## short-circuited W(110)/Hf<sub>0.5</sub>Zr<sub>0.5</sub>O<sub>2</sub>(001)/W(110) capacitor with a polar Pca2_1 film, 8 cation planes thick, ordered alloy, at +2% biaxial strain, bcc W strained to fit the film, abrupt single-domain model, polarization counted from cubic fluorite, at the interface that the polarization points toward
r²SCAN+rVV10 results
remark: not checked against measurements
areal number density of film O to electrode W contacts: 8.5 per nm²
minimum O(film)–W(electrode) interatomic distance d<sub>min</sub>: 2.02 Å
average contact length d<sub>avg</sub> from oxygen in the film to tungsten in the electrode: 2.09 Å
areal number density of film Zr to electrode W contacts: 13.3 per nm²
minimum Zr(film)–W(electrode) interatomic distance d<sub>min</sub>: 2.81 Å
average contact length d<sub>avg</sub> from zirconium in the film to tungsten in the electrode: 3.20 Å

## Al<sub>3</sub>Sc (Pm-3m), Sc substituting for Al and paired with an Al self-interstitial, minimum-energy arrangement from the configurations searched
r2SCAN results
defect relaxation volume (108-site supercell): 36.4 Å3

## Cu (Fm-3m), [1-12]-oriented step edge on the (110) face, no reconstruction, monolayer-high, from the (5 3 -1) vicinal surface with 4.1 Å wide terraces
PBEsol results
remark: the same calculation in r2SCAN+rVV10 missed its lab check
step formation energy E<sub>step</sub> per unit cell along the step: 172 meV
E<sub>step</sub> per unit length: 39.3 meV/Å

## cubic Y<sub>2</sub>O<sub>3</sub> (Ia-3), N replacing O neighboring a vacant O site (N<sub>O</sub>–Va<sub>O</sub>), in the q = +1 charge state
r2SCAN results
Bader atomic charge at a single O site (distance to defect centre: 5.2 Å): -1.45 e
Bader atomic charge at a single O site (distance to defect centre: 5.9 Å): -1.45 e